Simulation summary

Q: What does PBEsol give for a neutral Fe vacancy (V_Fe) in Ra2FeTaO6 (Fm-3m, cubic) (40-atom supercell) (remark: not the ground state; doubtful: the moment doesn't fit the electron count, so bands are partly filled on this k-mesh)?
A: The calculated HOMO-LUMO gap is 0.000 eV.

Task: estimate the DD-r2SCANH result for neutral interstitial Cd (Cd_i) in CdZn4S5 (Cm, monoclinic) (30-atom supercell).
Answer: calculated HOMO-LUMO gap 1.859 eV

Q: What does HSE06 give for Cu3V2O8 (P21/c, monoclinic) (remark: not the ground state)?
A: The calculated HOMO-LUMO gap is 2.583 eV and the maximum atom-resolved spin moment is 0.742 μB.

Task: estimate the TASK result for Re incorporated on the Pb sublattice (Re_Pb) in rock-salt PbTe (Fm-3m, cubic) (with 12.5% rhenium).
Answer: calculated HOMO-LUMO gap 0.000 eV

Task: estimate the CAM-B3LYP result for a neutral Te vacancy (V_Te) in Pb2Sn2Se3Te (Pmmm, orthorhombic) (32-atom supercell).
Answer: calculated HOMO-LUMO gap 0.000 eV

Task: estimate the rev-vdW-DF2 result for a neutral Si vacancy (V_Si) (site 2 of 2) in Sn3Ge9Si2 (P1, triclinic) (28-atom supercell).
Answer: calculated HOMO-LUMO gap 0.000 eV

Task: estimate the r2SCAN+D3(BJ)-ATM result for I substituting for S (site 1 of 3) in TiS3 (P21/m) (4.17% I).
Answer: calculated HOMO-LUMO gap 0.000 eV

Task: estimate the HSE12 result for a neutral Cl vacancy (V_Cl) in a sheet of CuC4N2H4Cl2 (26-atom supercell).
Answer: calculated HOMO-LUMO gap 1.479 eV, total spin magnetic moment of the cell 1 μB and maximum atom-resolved spin moment 0.708 μB